Calculated properties

| crystal | symmetry | system | theory | remark | result |
|---|---|---|---|---|---|
| HfAl3 | I4/mmm | on the lattice of TiAl3 | GGA-PBEsol | doubtful | resistivity from phonons at 300 K (along c) 8.297 μΩ cm |
| NiAs-type PtSb | No. 194 | - | GGA-PBEsol | doubtful | resistivity from phonons at 300 K (along c) 20.74 μΩ cm; electron-phonon coupling constant λ 0.616 |